First-principles data

At the r2SCAN meta-GGA level, Be2 Gd2 Mg1 O10 Si2 (P21/c) shows a calculated energy gap of 4.99 eV. At the HSE06 hybrid DFT level, Sr8Be2GeSi5B4O28 (P2) shows a calculated energy gap of 6.48 eV. According to HSE06 hybrid DFT, Rb1 Rh5 S8 (C2/m) has a calculated energy gap of 1.43 eV. At the TASK level, Sn3GeO6 (R3) shows a calculated energy gap of 4.04 eV. According to r²SCAN+rVV10, In3 Se4 (C2/m) has a calculated energy gap of 0.00 eV. Measurements on In3 Se4 (phase not stated) find an optical gap of 0.55 eV (approximate, self-doped n-type). At the HSE06 hybrid DFT level, Cu2TiSe3 (Pmmn) shows a calculated energy gap of 1.57 eV. At the HSE06 hybrid DFT level, Zn3In8Sn3N14 (P21) shows a calculated energy gap of 0.96 eV. According to HSE06+D3, Cl2 O1 Sb1 (Cm) has a calculated energy gap of 2.14 eV. According to TASK, BaZnGeO4 (P63) has a calculated energy gap of 4.97 eV. According to HSE06 hybrid DFT, ordered BeSe0.8S0.2 (I-4) has a calculated energy gap of 3.55 eV. According to r²SCANh, ordered Sn0.5Ge0.5Te (Cm) has a calculated energy gap of 0.83 eV. According to HSE06 hybrid DFT, As3 B4 P1 (P-4m2) has a calculated energy gap of 1.62 eV. At the HSE06 hybrid DFT level, As4 Cu1 Ga1 Si2 (I-4) shows a calculated energy gap of 1.11 eV. At the HSE06 hybrid DFT level, Ni2Cr2Ge2O9 (P-3c1) shows a calculated energy gap of 4.49 eV. At the DD-r²SCANH with spin-orbit coupling level, Ac2 O2 Te1 (I4/mmm) shows a calculated energy gap of 3.25 eV. At the HSE06 hybrid DFT level, Mo1 N4 Si2 (P63/mmc) shows a calculated energy gap of 2.23 eV. When Mo1 N4 Si2 (P-6m2) is measured, the band gap is 1.94 eV (film, 2D layer grown by CVD).